Calculations on C2H5-covered Cu(111) (slab cell with a surface area of 0.9 nm²) with rev-vdW-DF2 yield a Φ at 7.8 adsorbates per nm² of 3.97 eV, a Bader net charge per adsorbed species (mean) at 7.8/nm² of -0.27 e, a Φ at 8.9 adsorbates per nm² of 4.17 eV, a Bader net charge per adsorbed species (mean) at 8.9/nm² of -0.25 e, a Φ at 10.0 adsorbates per nm² of 4.05 eV and a Bader net charge per adsorbed species (mean) at 10.0/nm² of -0.27 e.